Calculated properties

trigonal Zr3Pt2 [P-3m1]
functional: LDA
density of electronic states g(E) within roughly 0.2 eV on either side of the Fermi level: 1.051 states/eV per atom

rhombohedral RhAl3S6 [R-3]
functional: DD-RSH-CAM
calculated E_g: 2.03 eV

tetragonal Zr3RuZn2 [P4/mmm]
functional: r²SCAN
mean atomic volume: 18.0 Å³/atom

SbAl2B2As5 [R3m]
functional: GGA-PBEsol
mean atomic volume: 20.1 Å³/atom

monoclinic SrZnTeO5 [C2/c]
functional: r²SCAN+D3(BJ)-ATM
calculated E_g: 2.55 eV

Ti4NiZn [P4/mmm]
functional: HSEsol
density of electronic states g(E) within roughly 0.4 eV on either side of the Fermi level: 0.524 states/eV per atom

hexagonal YMgGa [P63mc], under 4 GPa
functional: LDA (VWN)
density of electronic states g(E) within roughly 0.2 eV on either side of the Fermi level: 0.447 states/eV per atom

trigonal InGaSb2 [P3m1]
functional: sX-LDA
calculated E_g: 0.00 eV
measured: Ga0.5In0.5Sb (alloy, F-43m): band gap 0.34 eV

orthorhombic Ba2Au2Sn [Immm], (100) in-plane biaxial strain of +1.5%
functional: HSE
remark: without LO-TO splitting
highest-frequency Γ mode without LO–TO splitting: 99 cm⁻¹

tetragonal Au2AgZn [P4/mmm], under 9 GPa
functional: PET-MAD-S 1.6 (machine-learned potential)
lowest zone-centre optic mode frequency (negative when imaginary): 69.94 cm⁻¹

orthorhombic Be4Te3Se [Amm2]
functional: r²SCAN
calculated density: 4.642 g cm⁻³
avg. NN distance r_NN: 2.349 angstrom
length of lattice vector a: 3.930 angstrom
lattice parameter b: 9.631 angstrom
c lattice constant: 9.409 angstrom
mean interatomic distance between selenium and its 4 nearest neighbouring atoms: 2.298 angstrom

tetragonal NbAs [I41md], (100) in-plane biaxial strain of +1.2%
functional: PET-MAD-S 1.6 (machine-learned potential)
energy difference ΔE with respect to the unstrained lattice: 3.547 meV/atom
avg. in-plane stress (+ = tension): 2.615 GPa

hexagonal Sc2Te [P63/mmc]
functional: HSE
calculated E_g: 0.00 eV

orthorhombic KNaMgZnP2 [Pmm2]
functional: GGA-PBEsol
mean atomic volume: 21.6 Å³/atom

alpha-MoTe2, [1-100] axis strained uniaxially by -1.5%
functional: r²SCAN+rVV10
energy difference ΔE with respect to the unstrained lattice: 2.219 meV/atom
applied uniaxial stress (σ > 0 for tension): -1.853 GPa

rhombohedral LaSc2Ga2N5 [R-3m]
functional: r²SCAN
hole eff. mass (directional harmonic avg.): 0.752 m0

zinc-blende SrO [F-43m]
functional: r²SCAN
mean high-frequency relative permittivity: 3.150
polarization-averaged long-wavelength refractive index: 1.775
birefringence Δn (n_e − n_o): 0.000
measured: SrO (Fm-3m): electronic permittivity 3.31 (square of refractive index), refractive index 1.87 (average index)

orthorhombic BaAg2ZnSn [Imm2]
functional: HSE
density of electronic states g(E) within roughly 0.2 eV on either side of the Fermi level: 0.291 states/eV per atom

FePtAgNi5 [P4/mmm]
functional: GGA-PBEsol
K_0: 211 GPa

W3V [P4/mmm]
functional: vdW-DF
mean atomic volume: 15.9 Å³/atom

trigonal HfNi2As2 [P-3m1]
functional: GGA-PBEsol
remark: without LO-TO splitting
highest-frequency Γ mode without LO–TO splitting: 294 cm⁻¹

rhombohedral PtN2O2 [R-3m]
functional: r²SCAN+D3(BJ)
mean atomic volume: 13.6 Å³/atom

tetragonal Sc3RuPt2 [P4/mmm]
functional: vdW-DF2
calculated E_g: 0.00 eV

rhombohedral Sb2Al2PAs3 [R3m]
functional: LDA
lowest zone-centre optic mode frequency (negative when imaginary): -36.66 cm⁻¹